First-principles data

Q: What does PBEsol give for Sn5Si (space group P-62m)?
A: The formation energy is 0.15 eV per atom.

Q: What does PBEsol give for RuAl2 intermetallic (space group I4/mmm) (under uniaxial strain of +1.5% in the [001] direction) (remark: without LO-TO splitting)?
A: The highest zone-center phonon is 441 cm⁻¹.

Q: What does AM05 give for ordered Ba0.5Ca0.5ZnPb (space group P-3m1)?
A: The formation energy is -0.37 eV per atom.

Q: What does r2SCAN give for Zr5Zn (space group P4/mmm)?
A: The resistivity from phonons at 300 K (in the basal plane) is 63.27 μΩ cm, the resistivity from phonons at 300 K (along c) is 156.6 μΩ cm, the electron-phonon coupling constant λ is 1.320 and the electrons' mean free path at 300 K is 1.525 nm.

Q: What does PBEsol give for lead selenide (PbSe2) (space group I4/mcm)?
A: The shear modulus (Hill average) is 21.19 GPa, the Young's modulus (Hill average) is 56.21 GPa, the elastic constant C11 is 75.38 GPa, the elastic constant C12 is 56.66 GPa, the elastic constant C13 is 39.62 GPa and the elastic constant C33 is 68.80 GPa.

Task: estimate the HSE06 result for Ba2TiS2Te2 (space group I4/mmm) (remark: doubtful: it includes the strain energy of another functional's geometry).
Answer: formation energy -1.77 eV per atom

Task: estimate the PBEsol result for BaSrTe2O6 (space group R-3).
Answer: static dielectric constant 11.7

Task: estimate the HSE06 result for CuHg2GaTe3S (space group Cm).
Answer: hole mass (harmonic mean over directions) 0.143 m_e and energy of mixing from CuHg2GaTe4 and CuHg2GaS4 in the I-42m structure 20.88 meV/atom

Q: What does PBEsol give for Ba2LuPO6 (space group Fm-3m)?
A: The lowest optical phonon at the zone centre (negative if imaginary) is 136.0 cm⁻¹, the mean electronic relative permittivity is 4.534, the mean lattice thermal conductivity at 300 K is 9.025 W/(m K), the mean lattice thermal conductivity at 300 K with a single isotope of each element is 9.058 W/(m K), the long-wavelength refractive index (mean over directions) is 2.129 and the birefringence (extraordinary less ordinary index) is 0.000.

Q: What does PBEsol give for magnesium scandium hafnium oxide (MgSc2HfO6) (space group R-3)?
A: The bulk modulus is 125 GPa.

Task: estimate the HSE06 result for GaAl3PAs3 (space group Amm2) (+3% biaxial strain in the (001) plane).
Answer: calculated band gap 1.63 eV

Q: What does r2SCAN give for CaSiF6 (space group Fm-3m)?
A: The density is 2.485 g/cm³, the mean distance to the nearest neighbour is 1.759 Å, the lattice constant a is 7.867 Å and the mean distance from the Si site to its 6 nearest neighbours is 1.690 Å.
As measured, CaSiF6 (phase not stated) has a density of 2.66 g/cm³ (291 K).